[EV93] ε-indium monoselenide [P6̄m2], iron dopant on a selenium site (site 1 of 2), sublattice concentration 1/16: total magnetic moment per cell = 2.004 μ_B, maximum site-projected spin moment = 2.700 μ_B
[MS-B86bl] Al2PAs [P1], Si substituting for As (site 4 of 4), 1 in 8 (remark: doubtful: the moment doesn't fit the electron count, so bands are partly filled on this k-mesh): total magnetic moment per cell = 0.572 μ_B, maximum site-projected spin moment = 0.091 μ_B
[HSE] iridium [C2/m], neutral single vacancy (site 1 of 2), relative to the pure elements, supercell of 27 atoms (remark: doubtful: it includes the strain energy of another functional's geometry): defect formation energy = 2.00 eV
[HSE] CsSnSb [C2/m]: calculated energy gap = 0.00 eV
[vdW-DF2] rock-salt TaC [Fm-3m], Rh substituting for Ta, 1 in 16 (remark: doubtful): substitutional energy = 3.57 eV
[GGA-PBEsol] Sc₂CoGa [P4/mmm]: electronic density of states near the Fermi level (within about 0.4 eV) = 0.550 states/eV per atom, spin polarization near EF = 7.94 %, maximum site-projected spin moment = 0.719 μ_B
[GGA-PBEsol] BaPdTe [I4₁md] (remark: without LO-TO splitting): maximum zone-center phonon frequency (no LO-TO splitting) = 168 cm⁻¹
[SOGGA] Pb₂CdSn₃S₆ [P1̄]: calculated widest band gap in the vicinity of the Fermi level = 0.232 eV, calculated occupied-unoccupied gap = 0.232 eV
[HSE06+D3] ordered Ga₀.₅Al₀.₅Se₀.₅S₀.₅ [P3̄m1], ultrathin sheet, 1L nanosheet (remark: doubtful): ionisation energy = 6.21 eV
[PBEsol+D3] BiIn₂SbTe₆ [Pm], ultrathin sheet, 1L nanosheet (remark: doubtful): ionisation energy = 4.84 eV
[HSE12] BaSrSnO₄ [Cmcm] (remark: doubtful: it includes the strain energy of another functional's geometry): energy relative to the composition-weighted average of Ba₂SnO₄ and Sr₂SnO₄ in their I4/mmm forms = 12.95 meV/atom
[r²SCAN] TiRhGe, thin film exposing the (112̄0) face, slab thickness of about 9 Å, indexed in the ordered cell, Rh atoms nearest the surface replaced with Co (remark: doubtful): vacuum work function = 4.30 eV
[PET-OMAD-S+D3(BJ) (machine-learned potential)] Cu₂SnBr₆ [R3̄] (remark: without LO-TO splitting): maximum zone-center phonon frequency (no LO-TO splitting) = 223 cm⁻¹
[PBEsol+DMFT] Sr₂RuTlO₆ [C2/m] (remark: not the ground state): largest long-lived d-shell local moment in the paramagnetic state = 2.409 μ_B, max. instantaneous d moment = 2.721 μ_B
[optB88-vdW] (001) TaNb₂Mo₂Si₁₀ surface [Fmmm], thickness t = 11.4 Å: electronic density of states near the Fermi level (within about 0.2 eV) = 0.518 states/eV per atom
[PET-OMat-S (machine-learned potential)] V₂Sn₃S₁₀ [C2/m] (remark: doubtful: it includes the strain energy of another functional's geometry): formation enthalpy = -0.51 eV per atom
[GGA-PBEsol] SrCoZnP [P4/nmm], neutral zinc-on-cobalt antisite defect, relative to the pure elements, supercell of 32 atoms: defect formation energy = 1.57 eV
[r²SCAN] (100) Pd₆CuZn₂ surface [Fmmm], thickness t = 8.0 Å (remark: doubtful): electronic density of states near the Fermi level (within about 0.2 eV) = 0.539 states/eV per atom
[mTASK] (100) gallium(II) sulfide surface [Pnnm], thickness t = 10.4 Å: calculated min. direct gap = 2.785 eV [experiment: bulk GaS (P63/mmc): smallest direct gap 2.8 eV (298 K, approximate one-photon absorption edge)]
[GGA-PBEsol] Ni₄Au₂CuAg₂ [C2/m]: volume = 13.4 Å³/atom
[HSE] CaHg₂ [P6/mmm], neutral mercury vacancy, 36-site supercell, μ_Hg at the Hg-rich limit (remark: doubtful: it includes the strain energy of another functional's geometry): defect formation energy = 1.18 eV
[rMGGAC] VIr₃ [P6₃/mmc]: calculated energy gap = 0.00 eV
[GGA-PBEsol] ordered Mg₀.₂Zn₀.₈S₀.₆Te₀.₄ [Cm], neutral tellurium vacancy (next to 3 Mg and 1 Zn), relative to the pure elements, supercell of 30 atoms: defect formation energy = 1.63 eV
[HSE] BaAg₄As₂ [P4₂/mnm], silicon dopant on an arsenic site, sublattice concentration 1/8: substitutional energy = 1.31 eV